Computed values

## clean Ni(111) single-crystal surface, ordered monolayer of the phosphonic acid C6H7O3P (R-PO(OH)2 → RPO3H* + ½ H2, R = phenyl), surface density 3.21 molecules per nm², 1 in each cell
rev-vdW-DF2 results
average number of bonds to the surface: 3 per molecule
average adsorbate–substrate bond length d(O–Ni): 2.09 Å

## clean Pt(111) single-crystal surface, ordered monolayer of the carboxylic acid C13H10O2 (R-COOH → RCOO* + ½ H2, R = biphenyl-4-yl), surface density 4.28 molecules per nm², 2 in each cell
rev-vdW-DF2 results
average number of bonds to the surface: 2 per molecule
average adsorbate–substrate bond length d(O–Pt): 2.11 Å

## bare (10-10)-oriented GaN surface, ordered monolayer of the thiol C6H6S (R-SH → RS* + H*, R = phenyl, H* on a surface anion), surface density 2.43 molecules per nm², 2 in each cell
rev-vdW-DF2 results
average number of bonds to the surface: 1.5 per molecule
average adsorbate–substrate bond length d(S–Ga): 2.32 Å
C(molecule)–Ga(surface) bond length: 2.33 Å

## clean W(110) single-crystal surface, ordered monolayer of the thiol C6HF5S (R-SH → RS* + ½ H2, R = pentafluorophenyl), surface density 2.83 molecules per nm², 1 in each cell
rev-vdW-DF2 results
remark: a packing with broken molecules is lower, so the layer may not last
average number of bonds to the surface: 3 per molecule
average adsorbate–substrate bond length d(S–W): 2.50 Å